Computed values

Calculations on HfPdPtAl in F-43m with r2SCAN yield an absorption of a small sphere in water (400 to 700 nm) of 23 μm²/μm³ and an absorption of a small sphere in water (700 to 1350 nm) of 5.8 μm²/μm³.